At the PET-OMAD-S (machine-learned potential) level, Zr2S in P63/mmc (-1.5% uniaxial strain along [0001]) shows a minimum optical phonon frequency ω_min at the Γ point (imaginary modes negative) of 68.54 cm^-1.